Simulation summary

HSE06 predicts that rhombohedral InScAl₂O₆ in R3 (remark: doubtful: it includes the strain energy of another functional's geometry) has a mixing energy relative to InSc₃O₆ and InAl₃O₆ in the R3 structure of 8.188 meV/atom.